Simulation summary

With HSE, we obtain for CdSrCa3O5 (Cm) (remark: doubtful: it includes the strain energy of another functional's geometry) an E_mix (ref. CdSr4O5 and CdCa4O5, both C2/m) of 14.56 meV atom⁻¹.